reaction Ir(MeCp)(cod)* + O* → Ir(cyclo[CCH2CH2CHCHCH2CH2CH])(MeCp)* + OH* on Ir(100), cod: 1,5-cyclooctadiene by rev-vdW-DF2 (remark: a lower path, on which other bonds change too, may exist) -> length of the breaking C-H bond in the transition state 1.42 Å, length of the forming H-O bond in the transition state 1.31 Å, imaginary frequency of the transition state (magnitude, rigid slab) 1380 cm^-1, net Bader charge on the adsorbate in the activated complex -0.28 e, ΔE$_{ZPE}$‡ for the forward reaction -0.16 eV
reaction Ru(Me-amd)2(CO)2* → Ru(CH3NC(CH3)NCH2)(Me-amd)(CO)2* + H* on Ru(0001) precovered with 1.3 Me-amd per nm², 1.59 nm² cell, Me-amd: N,N'-dimethylacetamidinate by rev-vdW-DF2 (remark: the search may have missed a lower arrangement of the layer) -> length of the breaking C-H bond in the transition state 1.45 Å, imaginary frequency of the transition state (magnitude, rigid slab) 857 cm^-1, net Bader charge on the adsorbate in the activated complex -1.22 e, ΔE$_{ZPE}$‡ for the forward reaction -0.13 eV
reaction Mo((CH3)3CN)2Cl2* → Mo(CH3C(CH2)(CH3)N)((CH3)3CN)Cl2* + H* on Mo(110) precovered with 2.3 (CH3)3CN per nm², slab cell with a surface area of 1.75 nm² by rev-vdW-DF2 -> length of the breaking C-H bond in the transition state 1.56 Å, imaginary frequency of the transition state (magnitude, rigid slab) 924 cm^-1, net Bader charge on the adsorbate in the activated complex -2.16 e, ΔE$_{ZPE}$‡ for the forward reaction -0.19 eV
reaction Rh(cod)(Cp)* → Rh(cyclo[CCHCHCHCH])(cod)* + H* on Rh(211) precovered with 11.2 H per nm², 1.78 nm² cell, cod: 1,5-cyclooctadiene by rev-vdW-DF2 -> length of the breaking C-H bond in the transition state 1.59 Å, imaginary frequency of the transition state (magnitude, rigid slab) 891 cm^-1, net Bader charge on the adsorbate in the activated complex -0.12 e, ΔE$_{ZPE}$‡ for the forward reaction -0.22 eV